DFT results

Ni2In-type Cu₂In
functional: MACE-MPA-0 (machine-learned potential)
atomic volume: 15.5 Å³ per atom

Ge5Si3 (space group P3m1), +1.2% biaxial strain in the (0001) plane
functional: PET-OMat-S (machine-learned potential)
atomic volume: 22.9 Å³ per atom

κ-Fe₃AlC
functional: DFT-PBE
atomic volume: 10.7 Å³ per atom

orthorhombic Hf₂TiNbN₄ (space group Pmmm, #47)
functional: DFT-PBEsol
atomic volume: 10.7 Å³ per atom

monoclinic In₅BP₆ (space group Cm, #8)
functional: DFT-PBEsol
atomic volume: 22.4 Å³ per atom

Hf3SnO8 (space group P-43m)
functional: optB88-vdW
atomic volume: 11.1 Å³ per atom

rhombohedral TiMo₄ (space group R-3m, #166), at 2 GPa
functional: PET-OMat-S (machine-learned potential)
atomic volume: 16.1 Å³ per atom

BaSrMnSnO6 (space group P3m1)
functional: DFT-PBE
atomic volume: 15.3 Å³ per atom